formula & space group & case & functional & remark & result & experiment \\
\hline
HfZr$_{2}$O$_{6}$ (hafnium zirconium oxide) & C2 & - & DFT (PBEsol) & doubtful & hole effective mass m$_{h}$* harmonically averaged over directions 2.116 m0 & - \\
MgSn$_{3}$O$_{4}$ (magnesium tin oxide) & Pm & - & revTPSS & - & hole effective mass m$_{h}$* harmonically averaged over directions 0.902 m0 & - \\
K$_{3}$SbTe$_{4}$ & I$\bar{4}$3m & - & DFT (PBE) & - & hole effective mass m$_{h}$* harmonically averaged over directions 0.913 m0 & - \\
Sc2InGaO6 & Cm & -1.2% biaxial strain in the (001) plane & DFT (PBEsol) & - & hole effective mass m$_{h}$* harmonically averaged over directions 2.150 m0; total energy per atom referenced to zero strain 2.703 meV per atom; average in-plane stress (tensile positive) -2.824 GPa & - \\
K2Na3Ag3Se4 & Cm & +2% biaxial strain in the (001) plane & DFT (PBEsol) & doubtful & hole effective mass m$_{h}$* harmonically averaged over directions 0.815 m0 & - \\
barium tetrafluorostannate & P2$_{1}$ & - & DFT (PBE) & - & hole effective mass m$_{h}$* harmonically averaged over directions 3.104 m0 & - \\
LaYGa$_{2}$O$_{6}$ (lanthanum yttrium gallium oxide) & P4/mmm & at 6 GPa & DFT (LDA) & doubtful & hole effective mass m$_{h}$* harmonically averaged over directions 0.655 m0 & - \\
La2ScAlO6 & R-3 & +1.6% biaxial strain in the (0001) plane & SCAN & - & hole effective mass m$_{h}$* harmonically averaged over directions 1.034 m0; total energy per atom referenced to zero strain 7.265 meV per atom; average in-plane stress (tensile positive) 6.213 GPa & - \\
Ge$_{3}$HfSn$_{2}$O$_{9}$ & P4mm & - & DFT (LDA) & - & hole effective mass m$_{h}$* harmonically averaged over directions 1.532 m0 & - \\
Ti2SSe3 & - & sheet, on the lattice of Sn2SSe3 & DFT (r2SCAN) & - & hole effective mass m$_{h}$* harmonically averaged over directions 0.269 m0 & - \\
ZrTi$_{3}$O$_{8}$ (zirconium titanium oxide) & C222 & +1% uniaxial strain along [010] & r²SCAN+rVV10 & doubtful & hole effective mass m$_{h}$* harmonically averaged over directions 2.500 m0 & - \\
RbLiNb2O6 & R32 & - & DFT (PBE) & doubtful & hole effective mass m$_{h}$* harmonically averaged over directions 1.955 m0 & - \\
In4TeSe2S & P3m1 & - & PBE+D3 & doubtful: the gap is so narrow that the bands may be inverted & hole effective mass m$_{h}$* harmonically averaged over directions 0.187 m0 & - \\
GaAl$_{2}$N$_{3}$ (gallium aluminum nitride) & P3m1 & +1.5% biaxial strain in the (10-10) plane & DFT (PBEsol) & doubtful & hole effective mass m$_{h}$* harmonically averaged over directions 0.551 m0 & - \\
SnSi$_{4}$C$_{5}$ & I$\bar{4}$m2 & +3.6% shear strain between [100] and [001] & GFN1-xTB (tight binding) & - & hole effective mass m$_{h}$* harmonically averaged over directions 0.820 m0; total energy per atom referenced to zero strain 6.702 meV per atom; shear component of the stress tensor 5.124 GPa & - \\
vacancy-ordered double perovskite potassium hexabromostannate & Fm$\bar{3}$m & - & DFT (r2SCAN) & doubtful & hole effective mass m$_{h}$* harmonically averaged over directions 1.124 m0 & - \\
SeBr & Aea2 & at 4 GPa & DFT (r2SCAN) & - & hole effective mass m$_{h}$* harmonically averaged over directions 0.393 m0 & - \\
InGa$_{2}$AlAs$_{4}$ (indium gallium aluminum arsenide) & Pm & - & DFT (PBEsol) & - & hole effective mass m$_{h}$* harmonically averaged over directions 0.084 m0 & - \\
BaSrZrTiO6 & Pmm2 & -2.4% uniaxial strain along [001], other dimensions held & LAK & - & hole effective mass m$_{h}$* harmonically averaged over directions 1.369 m0 & - \\
CdTiCl$_{6}$ (cadmium titanium chloride) & R$\bar{3}$m & - & rev-vdW-DF2 & - & hole effective mass m$_{h}$* harmonically averaged over directions 3.436 m0 & - \\
Mg2Cd2CaZnO6 & Cm & - & DFT (PBEsol) & doubtful & hole effective mass m$_{h}$* harmonically averaged over directions 2.457 m0 & - \\
ScLu2AlO6 & R3 & - & WC & doubtful & hole effective mass m$_{h}$* harmonically averaged over directions 1.176 m0 & - \\
Sr$_{2}$BiTaO$_{6}$ (strontium bismuth tantalum oxide) & Pmm2 & - & r²SCAN+rVV10 & doubtful & hole effective mass m$_{h}$* harmonically averaged over directions 1.123 m0 & - \\
GeSiO$_{4}$ & P$\bar{4}$2$_{1}$m & +2.4% biaxial strain in the (100) plane & AM05 & - & hole effective mass m$_{h}$* harmonically averaged over directions 1.407 m0 & - \\
Si$_{2}$C$_{3}$ & I$\bar{4}$m2 & +1.2% uniaxial strain along [001] & LAK & - & hole effective mass m$_{h}$* harmonically averaged over directions 0.539 m0; total energy per atom referenced to zero strain 1.902 meV per atom; longitudinal stress in uniaxial tension (+) or compression (−) 5.611 GPa & - \\
LaLuSi2O7 & C2 & +4.5% shear strain between [100] and [010] & DFT (PBE) & doubtful & hole effective mass m$_{h}$* harmonically averaged over directions 1.964 m0 & - \\
LaLuAl$_{2}$O$_{6}$ (lanthanum lutetium aluminum oxide) & I$\bar{4}$2m & - & DFT (r2SCAN) & - & hole effective mass m$_{h}$* harmonically averaged over directions 1.130 m0 & - \\
silica & C2 & - & DFT (PBE) & doubtful & hole effective mass m$_{h}$* harmonically averaged over directions 4.715 m0 & - \\
Pb$_{2}$HfZrO$_{6}$ (lead hafnium zirconium oxide) & P4/mmm & on the lattice of Pb2HfTiO6 & DFT (PBE) & - & hole effective mass m$_{h}$* harmonically averaged over directions 0.414 m0 & - \\
hexagonal gallium phosphide & - & - & DFT (LDA) & - & hole effective mass m$_{h}$* harmonically averaged over directions 0.251 m0 & GaP (phase not stated): hole mass = 0.6 m_e (4 K) \\
Cd$_{2}$ZnS$_{3}$ (cadmium zinc sulfide) & C2 & +2% biaxial strain in the (001) plane, other dimensions held & DFT (PBEsol) & - & hole effective mass m$_{h}$* harmonically averaged over directions 0.295 m0; average in-plane stress (tensile positive) 2.752 GPa & - \\
LaScSi2O7 & C2 & - & SCAN & doubtful & hole effective mass m$_{h}$* harmonically averaged over directions 2.637 m0 & - \\